- Zr₂VN₂(110) surface in C2/m, #12, film 16.4 angstroms in thickness: DFT-LDA calculated Eg 0.00 eV
- Hf₅TiN₅ in C2/m, #12: PET-OMAD-S (machine-learned potential) formation energy from the elements -1.78 eV per atom
- Mo2S3Te in P2/m: rVV10 electron effective mass m* 0.70 m_0
- Ti₃Co₄Ni₂Al₃ in P4mm, #99: r2SCAN meta-GGA (remark: doubtful) density of electronic states g(E) within roughly 0.4 eV on either side of the Fermi level 0.604 states/eV per atom, spin polarization ratio near the Fermi energy 14.34 %, largest on-site spin moment 1.439 Bohr magnetons
- Na₃LiPtO₄ in Cm, #8: r2SCAN+rVV10 (remark: doubtful: a missing or small moment may come from starting with too little spin, or none) density of electronic states g(E) within roughly 0.4 eV on either side of the Fermi level 0.718 states/eV per atom
- PdAu₂Sn₂Sb₂(110) surface in C2/m, #12, film 11.8 angstroms in thickness: r2SCAN meta-GGA average distance from each atom to its closest neighbor 2.710 angstrom, z_max − z_min of the slab's atomic positions 10.66 angstrom, shortest interatomic distance 2.685 angstrom
- TiW2Mn, (110) film, about 9 Å thick: DFT-LDA density of electronic states g(E) within roughly 0.2 eV on either side of the Fermi level 1.037 states/eV per atom, spin polarization ratio near the Fermi energy -5.59 %, largest on-site spin moment 1.321 Bohr magnetons
- TiPo(10-10) surface in P6₃/mmc, #194, film 6.4 angstroms in thickness: r2SCAN+SOC (remark: doubtful: it includes the strain energy of another functional's geometry) surface energy γ -0.02 J/m²
- Rh₃Pt₄Pd in C2/m, #12, Ru_Rh (next to 8 Pt and 4 Rh), 1/12 substitution: HSE06 hybrid DFT density of electronic states g(E) within roughly 0.4 eV on either side of the Fermi level 1.095 states/eV per atom
- NiSn₂(010) surface in Pnma, #62, film 6.0 angstroms in thickness: HSE06 hybrid DFT work function φ 4.27 eV
- MgYSn₂ in P4/mmm, #123, Ca_Mg, 1/8 substitution: DFT (PBEsol) density of electronic states g(E) within roughly 0.4 eV on either side of the Fermi level 0.497 states/eV per atom
- SrMgPdSi₂ in I-4m2, #119, neutral Va_Pd, 25-atom supercell, referenced to the pure elements: WC (remark: doubtful: it includes the strain energy of another functional's geometry) defect formation energy 2.35 eV